Simulation summary

With HSE06 on r2SCAN+rVV10 geometries, we obtain for a free-standing (010) slab of polar orthorhombic (Pca21) ZrO2 with 2 cation layers (polar axis c, bare) (remark: not checked against measurements; it may have no barrier to the lower form; only metastable; the k-mesh can miss a band edge) an electron affinity (mean of both faces) of 3.00 eV.

Calculations on an isolated slab with 8 metal-atom layers built from bulk P42/nmc HfO2 in the (100) orientation (indexed on a 3.6 × 3.6 × 5.2 Å cell, 2×1 cell, bare) with one-shot HSE06 on r2SCAN+rVV10 orbitals and geometries (remark: not checked against measurements; it may have no barrier to the lower form; only metastable; the k-mesh can miss a band edge) yield an electron affinity (from the bulk band edge, face with the higher vacuum level) of 3.11 eV and an electron affinity (from the bulk band edge, face with the lower vacuum level) of 1.51 eV.

Calculations on a free-standing (001) film of 4 cation layers cut from polar orthorhombic (Pca21) Hf0.5Zr0.5O2 (polar axis c, Hf and Zr in alternate planes, 1×2 cell, with 1 × (O²⁻ added on the positive face and O²⁻ taken off on the negative face) per 53 Å² cell) with HSE06 on r2SCAN+rVV10 geometries (remark: not checked against measurements; it may have no barrier to the lower form; only metastable; the k-mesh can miss a band edge) yield an electron affinity (from the bulk band edge, polarization's positive face) of 2.72 eV and an electron affinity (from the bulk band edge, polarization's negative face) of 2.97 eV.

With one-shot HSE06 on r2SCAN+rVV10 orbitals and geometries, we obtain for a freestanding (101)-oriented rutile GeO2 (P42/mnm) film 6 cation layers thick (2×1 cell, with 2 × (O replaced by NH) on each face per 46 Å² cell) (remark: not checked against measurements; sensitive to the arrangement of H; the k-mesh can miss a band edge) an electron affinity (from the bulk band edge, mean of both faces) of 4.54 eV.

With r2SCAN+rVV10, we obtain for a freestanding (110)-oriented cubic fluorite CeO2 (Fm-3m) film 8 cation layers thick (with 2 NH3 taken up on each face per 42 Å² cell) (remark: not checked against measurements; sensitive to the arrangement of H; the k-mesh can miss a band edge) an electron affinity (from the bulk band edge, mean of both faces) of 2.27 eV.

With one-shot HSE06 on r2SCAN+rVV10 orbitals and geometries, we obtain for a free-standing rock-salt (Fm-3m) ZnO(110) slab with 10 cation layers (2×2 cell, with 3 H2O taken up on each face per 51 Å² cell) (remark: not checked against measurements; sensitive to the arrangement of H; the k-mesh can miss a band edge) an electron affinity (from the bulk band edge, mean of both faces) of 2.75 eV.